DFT results

Ti3VC2 in Imma, (110) face, terminated by a half-occupied layer of C, with Ti beneath by r2SCAN meta-GGA → surface energy γ 2.6 J/m2
SbF5 in C2/c, (110) face, F-terminated, with F, F, F and F beneath, from the bulk band edges by r²SCAN+rVV10 → ionization potential (IP) 10.9 eV
Co21Ge2B6 in Fm-3m, (110) face, Co7Ge2B2-terminated, with 5 Co beneath by r2SCAN meta-GGA → work function Φ 4.6 eV
Sr3Al2Si2 in Immm, (011) surface, ending in half a plane of Sr over Sr and Si by r2SCAN meta-GGA → Sr surface-atom displacement along the outward normal, referenced to the slab center -0.17 Å
K3BAs2 in C2/c, Fe substituting for K (FeK), frac. coords [0.2, 0.45, 0.98], Wyckoff symbol 8f by HSE06 hybrid DFT → (+1/0) level relative to the valence band maximum 0.72 eV, (+1/0) level's depth below the conduction band minimum 1.38 eV, (0/-1) level relative to the valence band maximum 2.08 eV, (0/-1) level's depth below the conduction band minimum 0.03 eV
Fe2MnGe in P4/mmm, (111) face, Fe2MnGe-terminated, with Fe2MnGe beneath by r2SCAN meta-GGA → on-site magnetic moment μ of the outermost Mn atoms 3.53 μ_B, on-site magnetic moment μ of the outermost Fe atoms 2.76 μ_B
CaMn7O12 in Im-3, neutral Ca vacancy, Ca-rich by r²SCAN+U → ΔEf 7.0 eV
YAgSe2 in P212121, vacancy on the Se sublattice (VSe), site 4a: 0.23 0.59 0.73 by HSE06 hybrid DFT (remark: further charges may be stable) → (+2/0) level relative to the valence band maximum 0.86 eV, (+2/0) level's depth below the conduction band minimum 1.20 eV